cassiterite (stannic oxide), defect pair of a fluorine dopant on an oxygen site and a nitrogen dopant on an oxygen site, charge +1, spin 1/2, about C2v symmetry, nucleus: Sn with 5 O at 2.03 to 2.07 Å and 1 N at 2.15 Å, 2.15 Å from the atom with the most spin by PBEsol on HSE06 geometries -> net spin on the atom (in its Voronoi cell) -0.004 electrons
a-In–Ga–Zn–O with cation ratio In:Ga:Zn = 4:1:1, Zn atom (bonded to 4 O at 1.94 to 2.11 Å), quenched structure 6, no defects by DFT-r2SCAN (remark: such values missed their lab check; a learned potential made the glass; the sign means little, as η is near 1) -> quadrupole coupling C_Q of ⁶⁷Zn -17.7 MHz, field-gradient asymmetry η 0.94